formula	theory	remark	rate constant k(25 °C) per path for hops along the step's lower edge [s⁻¹]	rate constant k(100 °C) per path for hops along the step's lower edge [s⁻¹]	rate constant k(250 °C) per path for hops along the step's lower edge [s⁻¹]	rate constant k(400 °C) per path for hops along the step's lower edge [s⁻¹]
single Mg adatom at a square-microfacet (A-type) step on the Os(0001) surface	transition-state theory on r2SCAN+rVV10	this method missed its lab check on barriers	1e+06	2.2e+07	7.7e+08	5.4e+09
a single Rh adatom at a close-packed step of Al(100)	transition-state theory on PBEsol with r2SCAN+rVV10's prefactor	the same calculation in r2SCAN+rVV10 missed its lab check on barriers; the adatom is metastable, as it's lower once it enters or rearranges the surface; the prefactor is assumed, and may be tenfold off	0.77	250	180000	6.7e+06